Simulation summary

Q: What does r²SCAN give for a neutral La vacancy (next to 2 Bi and 4 Sb) in La4BiSb3 [Pm-3m, cubic] (supercell size: 32 atoms)?
A: The mean radial displacement of the defect's first coordination shell (positive outward) is 0.029 angstrom and the max. displacement of host atoms is 0.059 angstrom.

Q: What does PBE give for a neutral Sc vacancy (site 2 of 2) in ScInN2 [C2/m, monoclinic] (supercell size: 24 atoms)?
A: The mean radial displacement of the defect's first coordination shell (positive outward) is 0.171 angstrom and the max. displacement of host atoms is 0.185 angstrom.

Task: estimate the LDA result for a neutral La vacancy in LaB4C2 [P4/mmm, tetragonal] (supercell size: 28 atoms).
Answer: mean radial displacement of the defect's first coordination shell (positive outward) 0.000 angstrom and max. displacement of host atoms 0.035 angstrom

Task: estimate the PBE result for a neutral Mg vacancy (site 7 of 7) in Mg14HfSn [Amm2, orthorhombic] (supercell size: 32 atoms).
Answer: mean radial displacement of the defect's first coordination shell (positive outward) -0.018 angstrom and max. displacement of host atoms 0.104 angstrom